1. Si(111), Cl-capped at every top Si atom, with F in place of 5.2 Cl per nm², removal of one surface atom as SiF4(g), 1.15 nm² slab cell: HSE06//r²SCAN+rVV10 (remark: not checked against measurements; an upper bound) removal energy (at the easiest site found, with any ligands taken from the surface) 4.91 eV